Computed values

WN(101̄0)/SiGe(110) Schottky contact
functional: r2SCAN+rVV10 with HSE06 band edges
remark: this method failed a lab check: a barrier's change between two metals on one substrate
electron Schottky barrier: 0.443 eV
hole Schottky barrier: 0.565 eV

WN(101̄0)/monoclinic ZrO₂(110) Schottky contact
functional: r2SCAN+rVV10 with HSE06 band edges
remark: this method failed a lab check: a barrier's change between two metals on one substrate
electron Schottky barrier: 1.69 eV
hole Schottky barrier: 3.51 eV